SCAN+rVV10 predicts that trigonal ZnCuHf in P31m has a DOS near EF (about ±0.4 eV) of 0.560 states/eV per atom.
HSE gives HfOsAs in P31m a DOS near EF (about ±0.4 eV) of 0.368 states/eV per atom.
r²SCAN gives a bismuth dopant on a tin site (Bi_Sn) (site 1 of 3) in orthorhombic Sn3Ge5 in Pmm2 (1 in 12) a DOS near EF (about ±0.4 eV) of 0.168 states/eV per atom.
LDA gives a neutral aluminum antisite on the titanium site (Al_Ti) (next to 8 Al, 1 Ta and 3 Ti) in orthorhombic Al6TaTi5 in Cmmm (36-atom cell) a DOS near EF (about ±0.4 eV) of 0.765 states/eV per atom.
r²SCAN predicts that an indium dopant on a tin site (In_Sn) (5-fold site) in orthorhombic Sn2Rh2Sr in Cmme (1 in 12) has a DOS near EF (about ±0.4 eV) of 0.514 states/eV per atom.
optB88-vdW gives a neutral magnesium antisite on the platinum site (Mg_Pt) (next to 8 Mg and 6 Pt) in tetragonal Pt4IrMg5 in P4/mmm (40-atom cell) a DOS near EF (about ±0.4 eV) of 0.349 states/eV per atom.
GFN1-xTB (tight binding) predicts that a cadmium dopant on a titanium site (Cd_Ti) (site 1 of 2) in γ-trititanium pentaoxide (1 in 12) has a DOS near EF (about ±0.4 eV) of 1.404 states/eV per atom.
GGA-PBEsol gives vanadium on a lattice site in fcc elemental rhodium (6.25% V) a DOS near EF (about ±0.4 eV) of 1.242 states/eV per atom.
GGA-PBEsol predicts that a neutral indium interstitial (In_i) in cubic NiCr4InSe8 in F-43m (28-atom cell) (remark: doubtful) has a DOS near EF (about ±0.4 eV) of 0.388 states/eV per atom, a near-EF spin polarization of 39.33 %, a net spin magnetic moment per cell of 23.58 μ_B and a largest local spin magnetic moment μ_spin of 2.901 μ_B.
r²SCAN gives Ag substituting for Fe in FeSi in Pm-3m (12.5% Ag) (remark: doubtful) a DOS near EF (about ±0.4 eV) of 0.480 states/eV per atom.
r²SCAN predicts that orthorhombic Y3Ge4 in Cmcm has a DOS near EF (about ±0.4 eV) of 0.300 states/eV per atom.
r2SCAN+SOC predicts that Sc8ZrN6 in R-3 has a DOS near EF (about ±0.4 eV) of 0.356 states/eV per atom.
GGA-PBEsol predicts that a neutral nickel antisite on the platinum site (Ni_Pt) in monoclinic Cu6NiPt in C2/m (32-atom cell) has a DOS near EF (about ±0.4 eV) of 0.584 states/eV per atom.
HSE gives Sn substituting for As in La5In2As in I4/mcm (1 in 4) a DOS near EF (about ±0.4 eV) of 0.750 states/eV per atom.
r²SCAN gives orthorhombic AlGaSc in Pnma a DOS near EF (about ±0.4 eV) of 0.513 states/eV per atom.
GGA-PBEsol predicts that a gallium dopant on an aluminum site (Ga_Al) (next to 6 Al and 8 Ru) in orthorhombic Al4AuRu3 in Pmmm (1 in 16) has a DOS near EF (about ±0.4 eV) of 0.289 states/eV per atom.
vdW-DF3-opt1 gives a neutral technetium monovacancy (V_Tc) in tetragonal TcCs2Br4I2 in I4/mmm (36-atom cell) (remark: doubtful: a missing or small moment may come from starting with too little spin, or none) a DOS near EF (about ±0.4 eV) of 0.809 states/eV per atom.
r²SCAN predicts that Ga substituting for In (site 1 of 3) in PdIn6 in P4/mmm (1 in 24) has a DOS near EF (about ±0.4 eV) of 0.429 states/eV per atom.
HSE gives a molybdenum dopant on a ruthenium site (Mo_Ru) in CsCl-type RuV (1 in 16) a DOS near EF (about ±0.4 eV) of 0.729 states/eV per atom.
HSE predicts that a neutral titanium monovacancy (V_Ti) (site 2 of 3) in triclinic Ti5HfN4 in P-1 (30-atom cell) has a DOS near EF (about ±0.4 eV) of 0.376 states/eV per atom.
HSE12s predicts that tetragonal YB4 (yttrium tetraboride) in P4/mbm has a DOS near EF (about ±0.4 eV) of 0.097 states/eV per atom.
r2SCAN+rVV10 gives trigonal PtSSe in P3m1 a DOS near EF (about ±0.4 eV) of 0.100 states/eV per atom.
LDA gives monoclinic AlCo2Si in P21 a DOS near EF (about ±0.4 eV) of 0.793 states/eV per atom, a near-EF spin polarization of -7.15 % and a largest local spin magnetic moment μ_spin of 0.149 μ_B.
rSCAN predicts that HfPt2Pb in P4/mmm has a DOS near EF (about ±0.4 eV) of 0.602 states/eV per atom.